1. theta-CuAl2: r²SCAN electronic density of states near the Fermi level (within about 0.4 eV) 0.318 states/eV per atom
2. Co4Fe3Si [I4/mmm, no. 139]: r²SCAN electronic density of states near the Fermi level (within about 0.4 eV) 0.387 states/eV per atom, spin polarization near the Fermi level -27.42 %, maximum local spin moment 3.086 μ_B, configurational energy (P4/mmm ordering taken as zero) 13.88 meV atom⁻¹
3. Ni3MgLi2H9 [P-3m1, no. 164], -3% (0001) biaxial strain: HSE electronic density of states near the Fermi level (within about 0.4 eV) 0.103 states/eV per atom
4. Fe2YbGe2 [I4/mmm, no. 139], spin-paired calculation: GGA-PBEsol electronic density of states near the Fermi level (within about 0.4 eV) 3.226 states/eV per atom, ΔE relative to the FM-initialized calculation 48.29 meV per Fe atom
5. ordered SrNiSn0.5Si1.5 [Cm, no. 8], under uniaxial strain of +1.5% in the [100] direction, other dimensions fixed: HSE electronic density of states near the Fermi level (within about 0.4 eV) 0.325 states/eV per atom, strain energy per atom 1.812 meV atom⁻¹, longitudinal stress in uniaxial tension (+) or compression (−) 1.914 GPa
6. Al7Cu4Co [Cmm2, no. 35], at 16 GPa: BLYP electronic density of states near the Fermi level (within about 0.4 eV) 0.371 states/eV per atom
7. carbon dioxide [Fm-3m, no. 225]: HSE electronic density of states near the Fermi level (within about 0.4 eV) 0.434 states/eV per atom
8. U4B3C5 [Pmm2, no. 25], under uniaxial strain of +3.6% in the [100] direction: HSE electronic density of states near the Fermi level (within about 0.4 eV) 0.682 states/eV per atom
9. Ni3Pd2Rh3Fe8 [Amm2, no. 38]: r²SCAN (remark: doubtful: it relaxed to a cell whose proportions differ from the given one's by over 8%) electronic density of states near the Fermi level (within about 0.4 eV) 0.677 states/eV per atom, spin polarization near the Fermi level -60.62 %, maximum local spin moment 3.301 μ_B
10. Y5Se7 [C2/m]: r2SCAN+D3(BJ) electronic density of states near the Fermi level (within about 0.4 eV) 0.200 states/eV per atom
11. MoTiGe [Pnma, no. 62], under uniaxial strain of +1% in the [010] direction: TASK electronic density of states near the Fermi level (within about 0.4 eV) 0.460 states/eV per atom
12. Pd8SbP2 [C2/m, no. 12], biaxially strained by +1.5% in the (100) plane, cell otherwise fixed: GGA-PBEsol electronic density of states near the Fermi level (within about 0.4 eV) 0.405 states/eV per atom, strain energy per atom 8.343 meV atom⁻¹, mean in-plane stress σ_∥ (positive = tensile) 5.635 GPa
13. ordered Hf0.8Zr0.2Se1.6Te0.4 [P3m1, no. 156], at 4 GPa: rev-vdW-DF2 electronic density of states near the Fermi level (within about 0.4 eV) 0.214 states/eV per atom
14. Ni2Y7TeSe [Imm2, no. 44], under uniaxial strain of +1% in the [001] direction: GGA-PBEsol (remark: doubtful: the average over energy may be far from the value at the Fermi level itself, and can even change the other way) electronic density of states near the Fermi level (within about 0.4 eV) 0.915 states/eV per atom
15. In2Pu [Cmmm, no. 65], +2.25% (100) biaxial strain: optB86b-vdW (remark: not the ground state) electronic density of states near the Fermi level (within about 0.4 eV) 2.509 states/eV per atom, maximum local spin moment 5.242 μ_B
16. molybdenum dioxide [Pa-3, no. 205], strained +3.6% in shear between [001] and [110]: r2SCAN-L electronic density of states near the Fermi level (within about 0.4 eV) 0.265 states/eV per atom, spin polarization near the Fermi level 88.40 %, maximum local spin moment 1.980 μ_B
17. Bi2Ni2Pd2Zr3As2 [Pm, no. 6], at the lattice parameters of Zr3Pd2Ni2Bi2Sb2: r²SCAN (remark: doubtful: a control may not isolate what it is meant to, or may not be quite as described) electronic density of states near the Fermi level (within about 0.4 eV) 0.458 states/eV per atom
18. Co4Ta3Ge2Si2 [Immm, no. 71], at the lattice parameters of Zr3Co4Ge2Si2: HSE electronic density of states near the Fermi level (within about 0.4 eV) 0.334 states/eV per atom
19. Ta3O8 [Pmma, no. 51]: r²SCAN electronic density of states near the Fermi level (within about 0.4 eV) 0.410 states/eV per atom
20. MnFe11Ir4 [Pm-3m], -0.8% biaxial strain in the (001) plane: GGA-PBEsol electronic density of states near the Fermi level (within about 0.4 eV) 1.020 states/eV per atom, spin polarization near the Fermi level 7.39 %, maximum local spin moment 2.554 μ_B, strain energy per atom 1.435 meV atom⁻¹, mean in-plane stress σ_∥ (positive = tensile) -2.038 GPa
21. mu-Nb6Co7 [R-3m], +2% uniaxial strain along [0001], other dimensions held: GGA-PBEsol electronic density of states near the Fermi level (within about 0.4 eV) 1.327 states/eV per atom, strain energy per atom 6.034 meV atom⁻¹, longitudinal stress in uniaxial tension (+) or compression (−) 7.584 GPa
22. ordered NbAs0.5P0.5 [Cm, no. 8], under uniaxial strain of +3% in the [001] direction: AM05 electronic density of states near the Fermi level (within about 0.4 eV) 0.291 states/eV per atom
23. Au2SnH8 [P-1, no. 2], under uniaxial strain of +1.6% in the [100] direction, other dimensions fixed: r2SCAN+D3(BJ) (remark: doubtful: the average over energy may be far from the value at the Fermi level itself, and can even change the other way) electronic density of states near the Fermi level (within about 0.4 eV) 0.034 states/eV per atom
24. Mo2WTaSe8 [P-6m2, no. 187], -3% (0001) biaxial strain: rev-vdW-DF2 electronic density of states near the Fermi level (within about 0.4 eV) 0.283 states/eV per atom, strain energy per atom 26.81 meV atom⁻¹, mean in-plane stress σ_∥ (positive = tensile) -7.051 GPa
25. Ge3Bi2Te6 [R3m, no. 160], at 6 GPa: rVV10 electronic density of states near the Fermi level (within about 0.4 eV) 0.274 states/eV per atom
26. Al2CoTeO8 [Cmmm, no. 65]: GGA-PBEsol electronic density of states near the Fermi level (within about 0.4 eV) 0.201 states/eV per atom, spin polarization near the Fermi level -62.91 %, maximum local spin moment 0.595 μ_B
27. FeKO3 [Pm-3m, no. 221], uud spin arrangement: DFT-LDA electronic density of states near the Fermi level (within about 0.4 eV) 0.626 states/eV per atom, spin polarization near the Fermi level 0.25 %, maximum local spin moment 2.051 μ_B, ΔE vs. the FM-start solution 63.22 meV per Fe atom
28. AlPdGd [Pnma, no. 62]: PBEsol+SOC electronic density of states near the Fermi level (within about 0.4 eV) 0.855 states/eV per atom, maximum local spin moment 6.779 μ_B, largest orbital moment magnitude on any atom 0.061 μ_B
29. Al5Mo [P321, no. 150]: AM05 electronic density of states near the Fermi level (within about 0.4 eV) 0.237 states/eV per atom
30. SnSc3O2 [P63/mmc, no. 194], at the lattice parameters of Sc3SnN2: DFT-LDA electronic density of states near the Fermi level (within about 0.4 eV) 0.502 states/eV per atom
31. ordered GaSbP1.25As0.75 [Pmm2, no. 25]: WC electronic density of states near the Fermi level (within about 0.4 eV) 0.310 states/eV per atom
32. HfTi2PdNi3P4 [Pm], at 4 GPa: rev-vdW-DF2 electronic density of states near the Fermi level (within about 0.4 eV) 0.370 states/eV per atom